compound	system	method	remark	FM slab spin moment difference, coated minus uncoated [μB per molecule]
pristine Ni(111)	ordered monolayer of the phosphonic acid C6H7O3P (R-PO(OH)2 → RPO3H* + ½ H2, R = phenyl), Γ = 4.81 molecules nm⁻², 2/cell	rev-vdW-DF2	not checked against measurements; uncertain by about 0.2 μB	0.2